SiOCH model surface of methylated a-SiO2 (2.8 Si-CH3/nm², 1.4 OH/nm²), reaction O-H* + Ru(EtCp)2 → O-Ru(EtCp)* + EtCpH (Ru(EtCp)2 = bis(ethylcyclopentadienyl)ruthenium), 1.45 nm² cell, gas at 10 Pa
functional: transition-state theory on r²SCAN+rVV10
remark: not checked against measurements; one patch of a glass that a learned potential made; the slab may have a lower form
−k_B d ln k_des/d(1/T) of the gaseous product at 250 °C: 1.62 eV
log10 A (s⁻¹) for desorption of the gaseous product at 250 °C: 19.2
log10[k_des(product) (s⁻¹)] at 250 °C: 3.7

amorphous Si3N4 with 4.3 NH2 and 4.3 NH per nm², reaction N-H* + SiMe2Cl2 → N-SiMe2Cl* + HCl (SiMe2Cl2 = dichlorodimethylsilane), 1.16 nm² cell, gas at 10 Pa
functional: transition-state theory on r²SCAN+rVV10
remark: not checked against measurements; its edge-sharing tetrahedra may be unusually reactive; one patch of a glass that a learned potential made; other bonds change too; the adsorbed by-product has given its proton to another atom; the slab has a lower form
−k_B d ln k_des/d(1/T) of the gaseous product at 250 °C: 0.91 eV
log10 A (s⁻¹) for desorption of the gaseous product at 250 °C: 15.9
log10[k_des(product) (s⁻¹)] at 250 °C: 7.2